DFT results

Task: estimate the GGA-PBE result for the (11-20) surface of hcp Ru (P63/mmc) (6.8 Å film).
Answer: DOS within ~0.2 eV of EF 1.478 states/eV per atom

Q: What does DFT-LDA give for the (110) surface of ScGaAl2P4 (P4/mmm) (12.9 Å film)?
A: The DOS within ~0.2 eV of EF is 0.356 states/eV per atom.

Task: estimate the r2SCAN meta-GGA result for the (100) surface of Fe2AlB2 (Cmmm) (5.8 Å film).
Answer: DOS within ~0.2 eV of EF 0.535 states/eV per atom, spin polarisation near the Fermi level -24.63 % and largest atomic spin magnetic moment 2.048 Bohr magnetons

Task: estimate the GGA-PBEsol result for the (100) surface plane of Ni6SiSe2 (I4mm) (3.5 Å thin film).
Answer: DOS within ~0.2 eV of EF 1.088 states/eV per atom

Q: What does rev-vdW-DF2 give for the (110) surface plane of WGeSi (I4mm) (11.5 Å thin film)?
A: The DOS within ~0.2 eV of EF is 0.622 states/eV per atom.

Q: What does GGA-PBEsol give for the (111) surface plane of Ru3Pt (Pm-3m) (8.8 Å thin film)?
A: The DOS within ~0.2 eV of EF is 1.323 states/eV per atom.

Task: estimate the PBE+D3(BJ) result for NbS2 (P-3m1).
Answer: DOS within ~0.2 eV of EF 0.534 states/eV per atom and average vF 4.900 10⁵ m/s

Task: estimate the GGA-PBEsol result for the (0001) surface of dhcp Pd (P63/mmc) (11.3 Å film).
Answer: DOS within ~0.2 eV of EF 2.201 states/eV per atom